Calculated properties

Q: What does HSEsol give for the (100) surface of Ca2CuO2Cl2 (CCOC) [I4/mmm, No. 139] (9.6 Å slab) (remark: doubtful)?
A: The work function is 4.69 eV.

Task: estimate the r2SCAN+D4 result for a neutral magnesium monovacancy (V_Mg) (site 1 of 3) in Mg6CuGaO8 [P4/mmm, No. 123] (32-atom simulation cell, with respect to the elemental phases) (remark: doubtful: it includes the strain energy of another functional's geometry).
Answer: formation energy 4.24 eV